Calculated properties

According to r²SCAN on HSE06 geometries, Pt substituting for Zr in monoclinic zirconia [P2_1/c] (charge state +2, total spin 1, approximate point group C1) (remark: a lower, rearranged state exists) has a total spin population on the O atoms of 1.44 electrons, a total spin population on the Pt atoms of 0.58 electrons and a total spin population on the Zr atoms of -0.02 electrons.